## polar orthorhombic (Pca21) HfO2 with Ce on 12.5% of the cation sites, (111) thin film under +2% biaxial strain, one quasirandom Hf28Ce4O64 supercell
r2SCAN+rVV10 results
remark: not checked against measurements
⟨ε^S⟩, static relative permittivity: 26.0
static relative permittivity εr along the film normal at constant strain: 24.1
tr(ε∞)/3: 5.02
clamped static relative permittivity along a (long axis): 22.1
b-axis static k value at fixed strain: 27.9
static dielectric constant parallel to the polarization axis c at constant strain: 28.1

## amorphous SiO2 with 4.1 OH per nm², reaction [C2H3O2]* + HfCpCl3 → Cl* + [C2H3O2]Hf(C5H5)Cl2 (HfCpCl3 = trichloro(cyclopentadienyl)hafnium) at a full inhibitor layer of acetic acid (bound by AcOH + OH* → C2H3O2* + H2O; 3.4 per nm²), 1.45 nm² cell, gas at 10 Pa
transition-state theory on HSE06-D3(BJ)//r2SCAN+rVV10 results
remark: not checked against measurements; one patch of a glass that a learned potential made; the slab has a lower form; with estimated vibrations
kB T² d ln k_des/dT for the gaseous product at 250 °C: 1.10 eV
log10(k_des/s⁻¹) of the gaseous product at 250 °C: 9.3

## (001)-oriented anatase TiO2 after surface hydroxylation (4.7 × 10¹⁴ terminal OH groups/cm²), F atom (in C2F3O2; bonded to C; one of 3 alike) of the adsorbed product of the step OH* + CF3COOH → O2CCF3* + H2O, surface coverage 0.78 nm⁻²
r2SCAN ΔSCF on r2SCAN+rVV10 geometries results
remark: its lab check passed, but had no case like this; the real surface's full reconstruction is left out; the product may have lower forms
F 1s binding energy (referenced to the vacuum level of the adsorbate-free surface, calibrated to one measured line): 693.37 eV

## CdTe [F-43m], mercury on a cadmium site at a coherent twin boundary (CTB) on (111), rotational twin, charge state 0
r²SCAN results
remark: not checked against measurements
segregation energy at the site closest to the fault plane (negative = bound): 0.002 eV
E_seg at the most stable site near the fault, negative for binding: 0.001 eV
Δγ per 1% of sites (dilute random solution estimate): 0.1 mJ/m²

## bilayer of α-In2Se3 (fourfold side up) on α-In2Se3 (fourfold side down) in AbBcA AcBbA stacking, 8 GPa pressure applied perpendicular to the layers, first letter is the lowest site, anion sites in capitals
HSE06-D3(BJ) on r2SCAN+rVV10 geometries results
remark: not checked against measurements; a layer's own planes slip at some shifts, so it may keep its form only by symmetry; the stacking is a saddle in r2SCAN+rVV10 once the layers' own planes may shear; sensitive to the layer spacing, which this method didn't relax
energy (enthalpy) relative to AbBcA BaCcB stacking: 744.95 meV per unit cell

## 4H-SiC, yttrium dopant on a silicon site (Y_Si), lattice site of multiplicity 2 and Wyckoff letter a, bonded to 4 C, bond lengths averaging 1.88 Å
r²SCAN results
distance between Y and its nearest neighbor C in the +1 charge state: 2.22 Å
Y off-site displacement, q = +1: 0.21 Å
distance between Y and its nearest neighbor C in the 0 charge state: 2.21 Å
Y off-site displacement, q = 0: 0.20 Å
distance between Y and its nearest neighbor C in the -1 charge state: 2.21 Å
Y off-site displacement, q = -1: 0.07 Å

## Mo [Im-3m], freestanding 1.42 nm thick membrane with (100) surface orientation, made, d = 9 ML, current parallel to [001], T = 300 K
RPBE on rescaled r2SCAN geometries results
remark: not checked against measurements
ballistic conductance per unit width at E − EF = -0.2 eV: 15.4 G₀/nm
ballistic conductance per unit width at E − EF = -0.1 eV: 15.9 G₀/nm
ballistic conductance per unit width at E − EF = +0.1 eV: 18.1 G₀/nm
ballistic conductance per unit width at E − EF = +0.2 eV: 17.3 G₀/nm

## zircon (ZrSiO4), chlorine–vacancy pair moving on the oxygen sublattice, path: the lowest for long-range travel, charge +3
HSE results
remark: not checked against measurements
lowest eigenvalue of the saddle-point elastic dipole tensor relative to the orientation-averaged ground state (positive for lattice expansion): -8.6 eV
intermediate principal value of the saddle-point elastic dipole tensor relative to the orientation-averaged ground state (positive = expansive): 9.5 eV
largest principal value of the saddle-point elastic dipole tensor relative to the orientationally averaged ground-state dipole tensor (positive for lattice expansion): 17.7 eV